DFT results

Crystal	System	Method	Remark	Result
otherwise clean Ge(001)-2×1	reaction SbH2* → SbH* + H* (decomposition of an adsorbed fragment; the group's H moves to a surface Ge atom that is bonded to its site, and its Sb atom bonds to a surface Ge atom that is bonded to its site) at neighbouring atoms of two dimers in one row (Ge-SbH2 and Ge-H), 2.56 nm² cell	transition-state theory on RPBE//r2SCAN+rVV10	r2SCAN+rVV10 missed its lab check on barriers; a state with two lone dangling bonds may have a lower, spin-polarized form; this method's largest rise lies between other states	log10 of the rate constant of crossing the barrier in s⁻¹ (300 °C) 10.8; log10 of the rate constant of crossing the barrier in s⁻¹ (400 °C) 11.0; log10 of the rate constant of crossing the barrier in s⁻¹ (500 °C) 11.1
hydroxylated anatase TiO2(001) surface with a terminal OH density of 4.7 nm⁻²	reaction OH* + NH3 → NH2* + H2O (surface group's replacement), 1.28 nm² slab cell	transition-state theory on HSE06-D3(BJ)//r2SCAN+rVV10	not checked against measurements; a barrierless path may exist; the barrier may be largely the molecule's release from another site; the products lie above the transition state	log10 of the rate constant of crossing the barrier in s⁻¹ (from the adsorbed state, 300 °C) 2.1; log10 of the rate constant of crossing the barrier in s⁻¹ (from the adsorbed state, 400 °C) 3.8
clean Si(001)-(2×1) surface with rebonded SB step edges	reaction C2H2(g) → C2H2* (addition to dangling bonds; one C atom bonds to each site) at two neighbouring rebonded atoms at a step's foot (bare Si and bare Si), 4.73 nm² slab cell	transition-state theory on RPBE//r2SCAN+rVV10	r2SCAN+rVV10 missed its lab check on barriers; a barrierless path may exist; a higher saddle may lie on the way; a lower path may exist; a structure isn't fully relaxed; its electronic state is in doubt; the saddle may be that of another motion; the steps were kept buckled, though a level form with spins is lower in some methods; the surface has already gained unpaired spins	log10 of the rate constant of crossing the barrier in s⁻¹ (from the adsorbed state, 400 °C) -0.5; log10 of the rate constant of crossing the barrier in s⁻¹ (from the adsorbed state, 600 °C) 3.0; log10 of the rate constant of crossing the barrier in s⁻¹ (from the adsorbed state, 800 °C) 5.2; log10 of the rate constant of crossing the barrier in s⁻¹ (from the adsorbed state, 1000 °C) 6.8
otherwise clean InN(10-10)	reaction CH3* + H* → CH4(g) (recombinative desorption) at two bonded surface atoms (In-CH3 and N-H), 1.61 nm² cell	transition-state theory on r2SCAN+rVV10	this method missed its lab check on barriers	log10 of the rate constant of crossing the barrier in s⁻¹ (400 °C) -3.8; log10 of the rate constant of crossing the barrier in s⁻¹ (550 °C) -0.7; log10 of the rate constant of crossing the barrier in s⁻¹ (700 °C) 1.4
hydroxylated α-Al2O3(0001) with 5.1 terminal and 5.1 bridging OH per nm²	etch step *Al + *OH + HCl(g) → *Al-Cl + H2O(g) (HCl turning OH into H2O), periodic slab with a lateral area of 1.37 nm²	transition-state theory on rev-vdW-DF2//r2SCAN+rVV10	not checked against measurements; a barrierless path may exist; a higher saddle may lie on the way; the products lie above the transition state; the saddle covers only a later part of the step	log10 of the rate constant of crossing the barrier in s⁻¹ (from the start of the path, 25 °C) 10.9; log10 of the rate constant of crossing the barrier in s⁻¹ (from the start of the path, 250 °C) 11.6; log10 of the rate constant of crossing the barrier in s⁻¹ (from the start of the path, 600 °C) 11.9
low-cristobalite SiO2(101) carrying 4.9 single (Q³) SiOH groups per 100 Å²	reaction O-H* + TiCp(OMe)3 → O-Ti(C5H5)(OMe)2* + MeOH (first ligand exchange), periodic cell with a 1.63 nm² cross section	transition-state theory on r2SCAN+rVV10	this method missed its lab check on barriers	log10 of the rate constant of crossing the barrier in s⁻¹ (from the adsorbed state, 100 °C) 6.2; log10 of the rate constant of crossing the barrier in s⁻¹ (from the adsorbed state, 200 °C) 7.3; log10 of the rate constant of crossing the barrier in s⁻¹ (from the adsorbed state, 300 °C) 8.0; log10 of the rate constant of crossing the barrier in s⁻¹ (from the adsorbed state, 400 °C) 8.5
(0001) surface of β-Si3N4 covered by 6.0 NH2 and 6.0 NH per nm²	reaction N-H* + SiHCl3 → N-SiHCl2* + HCl (first ligand exchange), 1.50 nm² slab cell	transition-state theory on r2SCAN+rVV10	this method missed its lab check on barriers; a lower path may exist	log10 of the rate constant of crossing the barrier in s⁻¹ (from the adsorbed state, 100 °C) 8.1; log10 of the rate constant of crossing the barrier in s⁻¹ (from the adsorbed state, 200 °C) 8.9
clean (10-10) surface of AlN	reaction Ti(NMe2)4 → Ti(NMe2)3* + NMe2* (dissociative adsorption), 0.93 nm² slab cell	transition-state theory on RPBE//r2SCAN+rVV10	r2SCAN+rVV10 missed its lab check on barriers; a lower path may exist; crowded by its periodic images	log10 of the rate constant of crossing the barrier in s⁻¹ (from the adsorbed state, 100 °C) -2.8; log10 of the rate constant of crossing the barrier in s⁻¹ (from the adsorbed state, 200 °C) 0.5; log10 of the rate constant of crossing the barrier in s⁻¹ (from the adsorbed state, 300 °C) 2.6; log10 of the rate constant of crossing the barrier in s⁻¹ (from the adsorbed state, 400 °C) 4.1
W(110) whose terrace holds 0.9 Cl atoms per nm²	etch step *WO + *Cl → WOCl(g) (the W is an adatom, and takes Cl from the terrace), lateral cell area of 1.13 nm²	transition-state theory on RPBE//r2SCAN+rVV10	not checked against measurements; a higher saddle may lie on the way; the products lie above the transition state; the saddle may be that of another motion	log10 of the rate constant of crossing the barrier in s⁻¹ (25 °C) 10.4; log10 of the rate constant of crossing the barrier in s⁻¹ (250 °C) 11.4; log10 of the rate constant of crossing the barrier in s⁻¹ (600 °C) 12.0
2×1-reconstructed Si(001) with all other surface sites terminated by Cl	reaction F* + H* → HF(g) (recombinative desorption) at the two atoms of one dimer (Si-F and Ge-H), periodic cell with a 2.36 nm² cross section	transition-state theory on RPBE//r2SCAN+rVV10	r2SCAN+rVV10 missed its lab check on barriers	log10 of the rate constant of crossing the barrier in s⁻¹ (400 °C) -3.5; log10 of the rate constant of crossing the barrier in s⁻¹ (600 °C) 0.3; log10 of the rate constant of crossing the barrier in s⁻¹ (800 °C) 2.7; log10 of the rate constant of crossing the barrier in s⁻¹ (1000 °C) 4.4
clean GaAs(001)-c(4×4)β	reaction AsH2C(CH3)3(g) → AsHC(CH3)3* + H* (dissociative adsorption) at the two atoms of one dimer (bare As and bare As), the dimer is the middle one of its block, 1.28 nm² cell	transition-state theory on rev-vdW-DF2//r2SCAN+rVV10	r2SCAN+rVV10 missed its lab check on barriers	log10 of the rate constant of crossing the barrier in s⁻¹ (from the adsorbed state, 400 °C) 1.4; log10 of the rate constant of crossing the barrier in s⁻¹ (from the adsorbed state, 550 °C) 3.4; log10 of the rate constant of crossing the barrier in s⁻¹ (from the adsorbed state, 700 °C) 4.9
clean AlAs(110)	reaction Ga(C2H5)3(g) → Ga(C2H5)2* + C2H5* (dissociative adsorption; Ga(C2H5)2 goes to the As atom and C2H5 to the Al atom) at two bonded surface atoms (bare Al and bare As), 1.36 nm² cell	transition-state theory on HSE06-D3(BJ)//r2SCAN+rVV10	r2SCAN+rVV10 missed its lab check on barriers; a lower path may exist	log10 of the rate constant of crossing the barrier in s⁻¹ (from the adsorbed state, 400 °C) 10.2; log10 of the rate constant of crossing the barrier in s⁻¹ (from the adsorbed state, 550 °C) 10.6; log10 of the rate constant of crossing the barrier in s⁻¹ (from the adsorbed state, 700 °C) 10.9
monoclinic ZrO2(-111) hydroxylated to 4.5 bridging OH/nm²	reaction O-H* + AlEt3 → O-AlEt2* + C2H6 (first ligand exchange), periodic cell with a 1.33 nm² cross section	transition-state theory on RPBE//r2SCAN+rVV10	r2SCAN+rVV10 missed its lab check on barriers	log10 of the rate constant of crossing the barrier in s⁻¹ (from the adsorbed state, 100 °C) 2.5; log10 of the rate constant of crossing the barrier in s⁻¹ (from the adsorbed state, 200 °C) 4.6; log10 of the rate constant of crossing the barrier in s⁻¹ (from the adsorbed state, 300 °C) 5.9; log10 of the rate constant of crossing the barrier in s⁻¹ (from the adsorbed state, 400 °C) 6.8
otherwise clean (110)-oriented InP surface	reaction Al(CH3)2* → AlCH3* + CH3* (decomposition of an adsorbed fragment; the group's CH3 moves to a surface In atom that is bonded to its site, and its Al atom bonds to a surface P atom that is two bonds from its site) at two bonded surface atoms (In-CH3 and P-Al(CH3)2), 1.47 nm² slab cell	transition-state theory on RPBE//r2SCAN+rVV10	r2SCAN+rVV10 missed its lab check on barriers; the surface rearranged as it relaxed	log10 of the rate constant of crossing the barrier in s⁻¹ (from the start of the path, 400 °C) 7.6; log10 of the rate constant of crossing the barrier in s⁻¹ (from the start of the path, 550 °C) 8.6; log10 of the rate constant of crossing the barrier in s⁻¹ (from the start of the path, 700 °C) 9.2
Ru(10-10) whose terrace holds 1.1 Br atoms per nm²	etch step *Ru + *Br → RuBr(g) (the Ru is an adatom, and takes Br from the terrace), lateral cell area of 0.92 nm²	transition-state theory on r2SCAN+rVV10	not checked against measurements; another form of the site takes a further ligand with no barrier; its electronic state is in doubt; r2SCAN+rVV10's magnetism here may be an artefact; the products lie above the transition state	log10 of the rate constant of crossing the barrier in s⁻¹ (25 °C) 5.6; log10 of the rate constant of crossing the barrier in s⁻¹ (250 °C) 8.6; log10 of the rate constant of crossing the barrier in s⁻¹ (600 °C) 10.1
adsorbate-free GaP(110)	etch step *GaF2 + HF(g) → *GaF2-F + H (on 1 P), where F is shared with Ga (HF splitting its H-F bond; once the site has reacted with 2 HF), lateral cell area of 1.25 nm²	transition-state theory on RPBE//r2SCAN+rVV10	not checked against measurements; a barrierless path may exist	log10 of the rate constant of crossing the barrier in s⁻¹ (from an intermediate, 25 °C) 1.8; log10 of the rate constant of crossing the barrier in s⁻¹ (from an intermediate, 250 °C) 6.4; log10 of the rate constant of crossing the barrier in s⁻¹ (from an intermediate, 600 °C) 8.8
otherwise clean InAs(001)-β2(2×4)	reaction C2H5* → H* + C2H4(g) (β-hydride elimination; the group's β H atom goes to a surface As atom that is bonded to its site) at a threefold atom at the trench's edge and the dimer atom that it bears (In-C2H5 and bare As), 2.96 nm² cell	transition-state theory on HSE06-D3(BJ)//r2SCAN+rVV10	not checked against measurements	log10 of the rate constant of crossing the barrier in s⁻¹ (from the start of the path, 400 °C) 3.0; log10 of the rate constant of crossing the barrier in s⁻¹ (from the start of the path, 550 °C) 4.8; log10 of the rate constant of crossing the barrier in s⁻¹ (from the start of the path, 700 °C) 6.1
GaN(0001), with three F for every four top Ga atoms	ligand transfer F* + SiHCl(CH3)2 → Cl* + SiHF(CH3)2, which hands Cl to a top Ga atom (originally bonded to 3 N and 3 F), 1.40 nm² cell	transition-state theory on rev-vdW-DF2//r2SCAN+rVV10	r2SCAN+rVV10 missed its lab check on barriers; a barrierless path may exist; a higher saddle may lie on the way; the polar slab has an unscreened field; the products lie above the transition state	log10 of the rate constant of crossing the barrier in s⁻¹ (from the adsorbed state, 150 °C) 6.1; log10 of the rate constant of crossing the barrier in s⁻¹ (from the adsorbed state, 250 °C) 7.2; log10 of the rate constant of crossing the barrier in s⁻¹ (from the adsorbed state, 350 °C) 8.0
θ-TaN(0001), with a full layer of NH in the places of the next N	reaction N-Ta(NMe2)4* + N → N-Ta(NMe2)3(NMeCH2)* + NH (hydrogen abstraction by a radical; following N-H* + Ta(NMe2)5 → N-Ta(NMe2)4* + HNMe2; the grafted Ta is bonded to one N of the surface), 0.89 nm² slab cell	transition-state theory on r2SCAN+rVV10	not checked against measurements	log10 of the rate constant of crossing the barrier in s⁻¹ (from the adsorbed state, 100 °C) 7.1; log10 of the rate constant of crossing the barrier in s⁻¹ (from the adsorbed state, 200 °C) 8.3; log10 of the rate constant of crossing the barrier in s⁻¹ (from the adsorbed state, 300 °C) 9.1; log10 of the rate constant of crossing the barrier in s⁻¹ (from the adsorbed state, 400 °C) 9.7
hydroxylated (111) surface of bixbyite-type In2O3, bearing 3.4 bridging OH groups per square nanometre	reaction O-H* + AlCl3 → O-AlCl2* + HCl (first ligand exchange), 1.78 nm² slab cell	transition-state theory on ωB97M-V//r2SCAN+rVV10	r2SCAN+rVV10 missed its lab check on barriers; the products lie above the transition state; the saddle may be that of another motion	log10 of the rate constant of crossing the barrier in s⁻¹ (from the adsorbed state, 100 °C) -2.3; log10 of the rate constant of crossing the barrier in s⁻¹ (from the adsorbed state, 200 °C) 0.9; log10 of the rate constant of crossing the barrier in s⁻¹ (from the adsorbed state, 300 °C) 3.1; log10 of the rate constant of crossing the barrier in s⁻¹ (from the adsorbed state, 400 °C) 4.6
β-ZrF4 (-111) surface	ligand transfer F* + Zn(C2H5)2 → C2H5* + ZnF(C2H5), which hands C2H5 to a top Zr atom (originally bonded to 6 F), lateral cell area of 1.80 nm²	transition-state theory on rev-vdW-DF2//r2SCAN+rVV10	r2SCAN+rVV10 missed its lab check on barriers; a lower path may exist; the products lie above the transition state	log10 of the rate constant of crossing the barrier in s⁻¹ (from the adsorbed state, 150 °C) 4.8; log10 of the rate constant of crossing the barrier in s⁻¹ (from the adsorbed state, 250 °C) 5.9; log10 of the rate constant of crossing the barrier in s⁻¹ (from the adsorbed state, 350 °C) 6.7